DFT results

1. VAlO3 (space group R-3): PBEsol+DMFT largest persistent d-electron local moment in the paramagnet 1.923 μB, maximum equal-time d-shell moment 2.146 μB
2. CrSbF6 (space group R-3): PBEsol+DMFT largest persistent d-electron local moment in the paramagnet 2.945 μB, maximum equal-time d-shell moment 3.034 μB
3. tetragonal RhAg3Zn4 (space group P4/mmm, #123): PBEsol+DMFT largest persistent d-electron local moment in the paramagnet 0.039 μB, maximum equal-time d-shell moment 1.021 μB, quasi-particle mass in units of the bare band mass 1.030
4. HfCo2Ag (space group P4/mmm): PBEsol+DMFT largest persistent d-electron local moment in the paramagnet 0.397 μB, maximum equal-time d-shell moment 1.437 μB, quasi-particle mass in units of the bare band mass 1.755
5. rhombohedral MgTiSe3 (space group R-3, #148): PBEsol+DMFT largest persistent d-electron local moment in the paramagnet 0.016 μB, maximum equal-time d-shell moment 1.440 μB
6. CaRu2O6 (space group P-31m): PBEsol+DMFT largest persistent d-electron local moment in the paramagnet 0.879 μB, maximum equal-time d-shell moment 1.891 μB
7. Hf3Ti2In (space group Cmmm), at 6 GPa: PBEsol+DMFT largest persistent d-electron local moment in the paramagnet 0.216 μB, maximum equal-time d-shell moment 1.644 μB, quasi-particle mass in units of the bare band mass 1.117
8. cubic manganese disulfide (MnS2) (space group Pa-3, #205): PBEsol+DMFT largest persistent d-electron local moment in the paramagnet 1.371 μB, maximum equal-time d-shell moment 2.077 μB, quasi-particle mass in units of the bare band mass 3.734
9. tetragonal SrCuO2, +0.8% (001) biaxial strain: PBEsol+DMFT largest persistent d-electron local moment in the paramagnet 0.163 μB, maximum equal-time d-shell moment 0.745 μB, quasi-particle mass in units of the bare band mass 1.583
10. tetragonal manganese distannide (MnSn2) (space group P4/mmm, #123): PBEsol+DMFT (remark: not the ground state) largest persistent d-electron local moment in the paramagnet 3.264 μB, maximum equal-time d-shell moment 3.453 μB
11. tetragonal ErFe2Si2 (space group I4/mmm, #139): PBEsol+DMFT largest persistent d-electron local moment in the paramagnet 0.397 μB, maximum equal-time d-shell moment 1.720 μB, quasi-particle mass in units of the bare band mass 1.457
12. monoclinic MoGaOBr4 (space group C2, #5): PBEsol+DMFT largest persistent d-electron local moment in the paramagnet 0.891 μB, maximum equal-time d-shell moment 1.763 μB
13. tetragonal W2IrCu (space group I4/mmm, #139): PBEsol+DMFT largest persistent d-electron local moment in the paramagnet 0.009 μB, maximum equal-time d-shell moment 0.487 μB, quasi-particle mass in units of the bare band mass 1.003
14. cubic TiMnCoGe (space group F-43m, #216): PBEsol+DMFT largest persistent d-electron local moment in the paramagnet 0.099 μB, maximum equal-time d-shell moment 1.783 μB
15. MnGa12 (space group Im-3): PBEsol+DMFT largest persistent d-electron local moment in the paramagnet 0.827 μB, maximum equal-time d-shell moment 2.234 μB, quasi-particle mass in units of the bare band mass 1.386
16. orthorhombic TaMoSi (space group Fmmm, #69): PBEsol+DMFT largest persistent d-electron local moment in the paramagnet 0.144 μB, maximum equal-time d-shell moment 1.767 μB, quasi-particle mass in units of the bare band mass 1.075
17. tetragonal SrTiNiAs2 (space group I-4m2, #119): PBEsol+DMFT largest persistent d-electron local moment in the paramagnet 0.079 μB, maximum equal-time d-shell moment 1.614 μB, quasi-particle mass in units of the bare band mass 1.318
18. tetragonal Ti2FeIr2CuGa2 (space group P-4m2, #115): PBEsol+DMFT largest persistent d-electron local moment in the paramagnet 0.678 μB, maximum equal-time d-shell moment 1.818 μB, quasi-particle mass in units of the bare band mass 1.519
19. orthorhombic SmNi2P2 (space group Fmmm, #69), (001) biaxial strain, ε∥ = +3%, ε⊥ = 0: PBEsol+DMFT largest persistent d-electron local moment in the paramagnet 0.031 μB, maximum equal-time d-shell moment 0.978 μB, quasi-particle mass in units of the bare band mass 1.175
20. MnCo4Ga3 (space group R-3m), -3.6% biaxial strain in the (0001) plane: PBEsol+DMFT largest persistent d-electron local moment in the paramagnet 3.260 μB, maximum equal-time d-shell moment 3.474 μB
21. hexagonal molybdenum phosphide (MoP) (space group P-6m2, #187), +1% (0001) biaxial strain: PBEsol+DMFT largest persistent d-electron local moment in the paramagnet 0.025 μB, maximum equal-time d-shell moment 1.720 μB, quasi-particle mass in units of the bare band mass 1.093
22. rhombohedral Pd4Ag (space group R-3m, #166): PBEsol+DMFT largest persistent d-electron local moment in the paramagnet 0.148 μB, maximum equal-time d-shell moment 0.745 μB, quasi-particle mass in units of the bare band mass 1.253
23. tetragonal ZrTiCuIn (space group P4mm, #99): PBEsol+DMFT largest persistent d-electron local moment in the paramagnet 0.372 μB, maximum equal-time d-shell moment 1.712 μB, quasi-particle mass in units of the bare band mass 1.216
24. tetragonal AlNiP (space group I4/mmm, #139): PBEsol+DMFT largest persistent d-electron local moment in the paramagnet 0.062 μB, maximum equal-time d-shell moment 0.944 μB, quasi-particle mass in units of the bare band mass 1.138